First-principles data

crystal, system, method, remark, isotropic ¹⁷⁷Hf hyperfine coupling a [MHz], axial ¹⁷⁷Hf hyperfine coupling b (A∥ = a + 2b) [MHz]
monoclinic HfO2, "substitutional W impurity at the Hf site (W_Hf), charge +1, spin 1/2, about C1 symmetry, nucleus: Hf with 7 O at 2.04 to 2.23 Å, 3.42 Å from the atom with the most spin", DD-PBE0 on HSE06 geometries, hardly checked against measurements for such a metal; the isotropic part lacks core polarization, 26.8, 1.03